Simulation summary

According to HSE06 hybrid DFT, B4N2AsSb [P-4m2, tetragonal] has a computed E_gap of 0.00 eV.
According to r2SCAN meta-GGA, SnGe2C3Si2 [P1, triclinic] has a computed E_gap of 0.23 eV.